1. HfO<sub>2</sub> (hafnium(IV) oxide) [Pca2<sub>1</sub>, No. 29], fluorine-carbon pair (F<sub>O</sub>–C<sub>O</sub>), charge +1, at a 3-fold site of O, C1 symmetry, atom: the defect's F, with 3 Hf and 2 O as neighbours: r2SCAN (remark: the structure may be metastable in r2SCAN) highest local vibrational mode (LVM) frequency with only this atom allowed to move 447 cm^-1, middle principal Einstein frequency of the atom with the rest of the lattice held fixed 306 cm^-1, Einstein wavenumber along the softest principal axis (all other atoms fixed) 240 cm^-1
2. vacant O site with NH introduced, located close to where amorphous SiO<sub>2</sub> meets amorphous InGaZnO<sub>4</sub> in model 2, 2.3 Å into the a-InGaZnO<sub>4</sub> from interface 1: HSE06 (remark: one site in one model; the passivant doesn't stay bonded at the defect; the defect moves or rebonds away from this site; includes a wider rearrangement of the stack; an unsure charge correction; this method missed its lab check) +6/+5 trap level above the valence band edge of amorphous InGaZnO<sub>4</sub> 1.08 eV, +5/+2 trap level above the valence band edge of amorphous InGaZnO<sub>4</sub> 1.56 eV, +5/0 trap level above the valence band edge of amorphous InGaZnO<sub>4</sub> 1.57 eV
3. luzonite Ga<sub>0.75</sub>Al<sub>0.25</sub>As, cobalt replacing gallium, atomically ordered alloy, growth limit most favourable to defect formation, cobalt and gallium chemical potentials of -0.17 and -0.56 eV, respectively, measured from the elements: r2SCAN with HSE06 band edges (remark: not checked against measurements) formation energy at the VBM for charge state +2 2.39 eV, formation energy at the VBM for charge state -1 1.83 eV, formation energy at the VBM for charge state -2 3.57 eV, formation energy with the Fermi level at midgap 0.99 eV
4. a single Ag adatom on Cu(110): transition-state theory on RPBE with r2SCAN+rVV10's prefactor (remark: the same calculation in r2SCAN+rVV10 missed its lab check on barriers) hop frequency per pathway in the easiest direction at 25 °C 1.8e+08 s⁻¹, hop frequency per pathway in the easiest direction at 100 °C 1.2e+09 s⁻¹, hop frequency per pathway in the easiest direction at 250 °C 9.3e+09 s⁻¹, hop frequency per pathway in the easiest direction at 400 °C 3e+10 s⁻¹
5. the aqueous cleavage of the Si-O bond of SiF3-OSiH3 (a cluster model of SiO2) by HF2⁻, no further explicit waters, etchant at 1 mol/L, associative path: ωB97M-V/SMD//B3LYP-D4 (remark: this method missed its lab check; with so few waters the separated reactants lie too high, so the etchant seems too reactive) Gibbs free energy of the first intermediate (adduct) relative to the separated reactants at 25 °C -33.4 kJ/mol, free energy of the second transition state (Si–F bond formation and hydrogen transfer) with respect to the isolated reactants at 25 °C 27.2 kJ/mol, free energy of intermediate 2 (an adduct) with respect to the isolated reactants at 25 °C -50.0 kJ/mol, free energy of the third transition state (Si-O bond breaking) with respect to the isolated reactants at 25 °C -37.8 kJ/mol, Gibbs energy ΔG of the post-reactive complex relative to the reactants at infinite separation (25 °C) -54.6 kJ/mol
6. bare Pt(111) surface, reaction Me* → CH2* + H* (ligand's decomposition on a metal; following CH4 → Me* + H), periodic surface cell, 1.07 nm²: transition-state theory on RPBE//r2SCAN+rVV10 (remark: its electronic state is in doubt) common logarithm of the reaction rate constant over the barrier (s⁻¹) at T = 100 °C 1.1, common logarithm of the reaction rate constant over the barrier (s⁻¹) at T = 200 °C 3.3, common logarithm of the reaction rate constant over the barrier (s⁻¹) at T = 300 °C 4.8, common logarithm of the reaction rate constant over the barrier (s⁻¹) at T = 400 °C 5.9
7. amorphous In-Ga oxide (In:Ga = 1:5), O atom (bonded to 1 In and 3 Ga; to 1 In and 2 Ga without the defect; 3.79 Å from the defect) at an O vacancy with two H 3.9 and 4.1 Å away (charge 0; as two H on metals; the missing O was bonded to 3 Ga; the metals nearest to the vacant site are Ga at 2.1 Å, Ga at 2.1 Å, Ga at 2.8 Å, Ga at 2.9 Å and Ga at 2.9 Å): r2SCAN (remark: such values missed their lab check; a learned potential made the glass; includes a lasting rearrangement of the glass) nuclear quadrupole coupling constant C_Q of ¹⁷O -2.49 MHz, η<sub>Q</sub> 0.45
8. pristine Ag(111), ordered monolayer of the alkyne C10H18 (R-C≡CH → RCC* + ½ H2, R = octyl), 4.63 molecules per square nanometre, with 1 in the computational cell: r2SCAN+rVV10 on rev-vdW-DF2 geometries (remark: not checked against measurements) monolayer formation energy per molecule from the uncoated substrate and the vapor (negative values favorable) -0.85 eV, bare-surface work function Φ<sub>0</sub> 4.53 eV